Simulation summary

When ZrSi₂(021)/BiI₃(011̄2) is calculated with r2SCAN+rVV10, the closest atomic contact across the interface is 2.57 Å and the dipole-induced potential shift at the interface is -0.0400 eV.

When SrPd₂(100)/Bi₂TeO₆(010) is calculated with r2SCAN+rVV10, the closest atomic contact across the interface is 2.25 Å and the dipole-induced potential shift at the interface is -1.93 eV.

We ran r2SCAN+rVV10 on ZnIn₂Se₄(100)/Si(100) and found that its closest atomic contact across the interface is 2.29 Å and its dipole-induced potential shift at the interface is 0.760 eV.

We ran r2SCAN+rVV10 on HfW₂(100)/BeO(101̄0), coincidence cell 3 and found that its closest atomic contact across the interface is 2.15 Å and its dipole-induced potential shift at the interface is 0.590 eV.